Calculated properties

bare Ru(0001), inhibitor layer of isopropanol (bound by iPrOH → C3H7O* + ½ H2), 1.57 nm² cell, 0.6 molecules per nm² by r2SCAN+rVV10 => fraction of the surface covered by the molecules' van der Waals spheres 0.15, diameter of the widest opening 9.8 Å, mean height of the molecules' top atoms above the surface 4.5 Å
α-cristobalite SiO2(101) with 4.9 single silanols per nm², C atom (in C16H41HfN4; bonded to 3 H and C; 2.5 Å above the adsorbate-free surface's top heavy atom) of reacted Hf(NEt2)4 (turned into C16H41HfN4 (with H from the slab, on O)), coverage 0.61 per nm² by PBEsol ΔSCF on r2SCAN+rVV10 geometries (remark: not checked against measurements; other products may be lower) => core-level C 1s binding-energy shift (relative to C bonded to 3 H and C in gaseous Hf(NEt2)4) 0.58 eV
amorphous TiO2 with 4.1 OH per nm², inhibitor layer of acetylacetone (enol) (bound by Hacac + OH* → C5H7O2* + H2O), 1.46 nm² cell by HSE06-D3(BJ)//r2SCAN+rVV10 (remark: r2SCAN+rVV10 missed its lab check on layers' densities and losses; one patch of a glass that a learned potential made; sensitive to the site) => saturation coverage (until sites run out or further molecules gain over 1.0 eV less than the first) 2.0 molecules per nm²
Cl loss from SiH3Cl* to give SiH3* and Cl* on the Si-terminated (112) facet of tetragonal-phase MoSi2 already carrying 12.1 O adatoms per nm², 1.24 nm² cell by r2SCAN+rVV10//rev-vdW-DF2 (remark: the same calculation in rev-vdW-DF2 missed its lab check on clean surfaces' barriers; the layer has a lower arrangement that the search missed; the surface itself rearranges; may include a further rebuilding of the surface; it binds differently on the clean surface) => energy of the transition state less that on the clean surface, both relative to the gas 0.70 eV
Al2O3(0001) (α phase, clean surface), surface Al atom (bonded to 3 O, and to O of the adsorbate; 0.3 Å above the adsorbate-free surface's top heavy atom) beside intact adsorbed iPrOH, coverage 0.73 per nm² by HSE06 ΔSCF on r2SCAN+rVV10 geometries => core-level Al 2p3/2 binding-energy shift (relative to the substrate's own line) -0.06 eV
monoclinic Ga2O3, C_O, on the O site with 3 Ga neighbours at a mean 1.87 Å, net spin 0 μB at charge 0 and 1 μB at charge -1 by hybrid DFT (HSE06) => transition level above valence band (0/-1) 3.69 eV, transition level below conduction band (0/-1) 0.52 eV
transition state of the gas-phase protolysis MoH2Cp2 + HI → MoH2CpI + CpH, singlet path by ωB97X-D3(BJ) => magnitude of the imaginary frequency 323 cm-1, Mo-H distance (additional bond between the two reactants) 2.33 Å, Mo-H Mayer bond order (additional bond between the two reactants) 0.13, total Hirshfeld charge on the first reactant's atoms 0.57 e
second transition state in the aqueous cleavage of the Si-N bond of Si(OH)3-NHCH3 (a cluster model of SiCN) by acid hydrolysis with H3O⁺, 3 further explicit waters, etchant at 1 mol/L, associative path; at this point: Si-N breaks and H transfer by ωB97M-V/SMD//B3LYP-D4 => Si-N Wiberg bond order (bond to the leaving group) 0.16, intrinsic atomic orbital charge on the central Si 1.92 e, intrinsic atomic orbital charge on the leaving N -0.67 e
gas-phase dissociation HfCl3(NMe2) → HfCl3 + NMe2 by B2GP-PLYP-D3(BJ)//ωB97X-D3(BJ) (remark: not checked against measurements) => bond dissociation energy at 0 K 4.33 eV
capture of a free electron by vapor-phase GaF2(NH2) with dissociation to GaF2⁻ + NH2 by r2SCAN-D4//ωB97X-D3(BJ) (remark: not checked against measurements) => thermochemical threshold energy at 0 K 0.72 eV
N2(ads) on β-Mo2N(001) (Mo/N-term.) by rev-vdW-DF2 (remark: this method missed its lab check on binding energies) => harmonic free energy of adsorption at 10 Pa (200 °C) -0.22 eV, harmonic free energy of adsorption at 10 Pa (300 °C) 0.03 eV, harmonic free energy of adsorption at 10 Pa (400 °C) 0.29 eV
Pca2₁ Hf0.5Zr0.5O2 with 3.12% Ca on cation sites, compensated by vacancies on 1.56% of O sites, (001) film at -2% biaxial strain, one quasi-random Zr16Hf15CaO63 cell by r2SCAN+rVV10 (remark: not checked against measurements) => theoretical band gap (counting any defect levels) 4.03 eV
Al(CH3)2ClI(ads) → Al(CH3)2Cl(ads) + I(ads) on θ-CuAl2(001) (Al termination, Cl precoverage 8.2 nm⁻²), 1.46 nm² cell by RPBE//rev-vdW-DF2 (remark: the surface itself rearranges; the layer rearranges into a higher form than its reference, and a lower one may exist; only an estimate, as no saddle converged; it binds differently on the clean surface; the top lies below the separated reactants or products) => energy of the transition state less that on the clean surface, both relative to the gas 1.91 eV
unsupported 16-cation-layer (101) slab cleaved from ferroelectric o-HfO2 (Pca21), polar axis c, bare, faces named by its polarization as cut by r2SCAN+rVV10 (remark: not checked against measurements; the film left that phase as it relaxed, and what it became depends on the search; the phase may yet survive in DFT; a lower form may have been missed) => mean bond length of O bound to 2 cations (at the polarization's negative face) 2.00 Å, mean Bader charge of O bound to 2 cations (at the polarization's negative face) -1.26 e, mean bond length of O bound to 3 cations (at the polarization's negative face) 2.10 Å, mean Bader charge of O bound to 3 cations (at the polarization's negative face) -1.31 e
gas-phase dissociation Co(SiCl3)(CO)⁺ (rearranged) → Co(CO) + SiCl3⁺ by ωB97M-V//ωB97X-D3(BJ) (remark: not checked against measurements; spin-contaminated) => dissociation energy at 0 K 3.31 eV
near-interface N dangling bond back-bonded to two Si for Si3N4 on Si(001), 3.3 Å into the amorphous Si3N4 from interface 1, total charge 0, reaction: N• + H2 → N-H + H by DFT (r2SCAN) (remark: one path at one site in one model; an end point may not be fully relaxed; more than one step, with one saddle converged; not checked against measurements) => reverse barrier 0.33 eV
InCp adsorbed on hydroxylated wurtzite ZnO(0001), with 5.6 bridging OH per nm², coverage 0.92 per nm², intact by ωB97M-V//r2SCAN+rVV10 (remark: not checked against measurements; partly dissociated, with a bond stretched by over 18%; the slab has an unscreened polarization field; a bond of the surface opens) => adsorption energy (negative if bound) -1.21 eV
gaseous AsH2(NHtBu), name: (tert-butylamino)arsine by ωB97M-V//ωB97X-D3(BJ) (remark: the ion is at best metastable) => change in the cation's energy on relaxing from the neutral's geometry -0.77 eV
F⁻-mediated splitting of Ge(SiH3)3-SiH3 (SiGe model cluster) at its Ge–Si bond under aqueous conditions, 3 further explicit waters, etchant at 1 mol/L, direct path with no adduct by r2SCAN-D4/SMD//B3LYP-D4 (remark: this method missed its lab check; ωB97M-V's barriers for Ge and SiGe are far above those from measured etch rates) => Gibbs energy barrier at 25 °C (largest rise from the reactants or any minimum reached first) 185.3 kJ/mol, log10 of the Eyring rate per bond in s⁻¹ (25 °C, 1 mol/L of etchant) -19.7
borophosphosilicate glass with three B and two P to 14 Si (modelled as Si28B6P4O75), reaction P-O + H2 → P-H + H-O of one molecule with one P-O bond, at one 1.56 Å bond picked for a low transition state, with the attacked P bonded to 4 O, and the leaving O to 1 P and 1 Si at an angle of 152° to the bond by r2SCAN+rVV10 (remark: the glass is a bond-switching model) => zero-point correction to the energy of the molecule beside the bond before it reacts (relative to the free gas and the empty glass) 0.17 eV
zinc-blende InAs in F-43m, Be on In's site, charge -1 by PBEsol (partly with r2SCAN force constants) + T-matrix (remark: not checked against measurements; the defect's scattering is probably a little low; a weak resonance can come from the cell's size; the host's gap nearly or wholly closes in this functional) => resonant phonon-scattering frequency 2.4 THz
removal of one neutral NH2 fragment from the free ZrCl2(NH2)⁻ ion to leave ZrCl2⁻ by ωB97M-V//ωB97X-D3(BJ) (remark: not checked against measurements) => dissociation energy at 0 K 3.93 eV
F in place of one Si atom in the top plane of the Si-terminated C49-TiSi2(021) surface, axes a < c < b, F relaxes off the site by r2SCAN+rVV10 on rescaled rev-vdW-DF2 geometries (remark: the same calculation in rev-vdW-DF2 missed its lab check on pure metals; the real surface would probably be partly covered by its own adatoms) => substitution energy (F taken from gaseous HF minus ½ H2, Si returned to solid Si) -1.49 eV, segregation energy (from the like site 5.4 Å deep, negative if this site is favored) -3.11 eV
Mg-Mo co-doped wurtzite GaN with 25% Mg and 8.33% Mo on the cation sites, stress-free, one quasi-random Ga32Mg12Mo4N48 cell by hybrid DFT (HSE06) (remark: this method missed its lab check) => theoretical band gap (counting any defect levels) 1.39 eV
wurtzite Ga0.75Sc0.25N with Lu on 12.5% of the cation sites, stress-free, one quasi-random Ga30Sc12Lu6N48 cell by DFT (PBEsol) (remark: not checked against measurements) => static permittivity perpendicular to c (at fixed strain) 11.31, static permittivity along c (at fixed strain) 15.19
AlHI2 on Al-terminated Al3Ta(110) by optB88-vdW//rev-vdW-DF2 (remark: the same calculation in rev-vdW-DF2 missed its lab check) => adsorption energy (negative if bound) -2.48 eV, formation energy (against Al(s), HI(g) and H2(g)) -4.12 eV
sinoite (Si2N2O), V_O–V_O complex, charge +1, spin 1/2, about Cs symmetry, nucleus: Si with 3 N at 1.69 to 1.70 Å, with the most spin, mean of 2 alike by PBEsol on HSE06 geometries (remark: this charge is never the stable one) => net spin on the atom (in its Voronoi cell) 0.279 electrons
Rh in Fm-3m, free-standing 0.44 nm diameter [110] nanowire, 3 atoms per repeat, 300 K, current along the wire by RPBE on rescaled r2SCAN geometries (remark: not checked against measurements; the relaxation wasn't fully converged) => ballistic conductance (Fermi level shifted by -0.2 eV) 4.22 G₀, ballistic conductance (Fermi level shifted by -0.1 eV) 4.36 G₀, ballistic conductance (Fermi level shifted by +0.1 eV) 4.88 G₀, ballistic conductance (Fermi level shifted by +0.2 eV) 4.82 G₀
gaseous MoF3Cl, name: chlorotrifluoromolybdenum by PBE0-D3(BJ)//ωB97X-D3(BJ) (remark: not checked against measurements) => vertical ionization energy 9.69 eV, adiabatic ionization energy 9.29 eV, vertical electron affinity 1.07 eV, adiabatic electron affinity 2.37 eV, anion vertical detachment energy 3.91 eV
O in place of one Ir atom 0.8 Å below the Si-terminated IrSi(011) surface, axes b < a < c, O relaxes off the site by rev-vdW-DF2 => height of O above the clean surface's top atoms 0.94 Å, displacement of O from the lattice site 1.92 Å, distance from O to the nearest Si 1.72 Å, Bader charge of O -1.54 e, largest displacement of a host atom 1.12 Å
second intermediate in the aqueous cleavage of the Zn-O bond of Zn(OH)(H2O)2-OGa(OH)2(H2O) (a cluster model of an oxide of In, Ga, Zn or Sn, such as IGZO or ITO) by HF2⁻, 3 further explicit waters, etchant at 1 mol/L, a path on which the metal first binds the new group; at this point: with the bond whole and a new group other than water on the metal by ωB97M-V/SMD//B3LYP-D4 => Zn-O Wiberg bond order (bond to the leaving group) 0.16, intrinsic atomic orbital charge on the central Zn 1.59 e, intrinsic atomic orbital charge on the leaving O -0.98 e
vapor-phase elimination of atomic Cl from Si2Cl6 to give Si(SiCl3)Cl2 by ωB97M-V//ωB97X-D3(BJ) (remark: not checked against measurements) => bond dissociation energy at 0 K 4.65 eV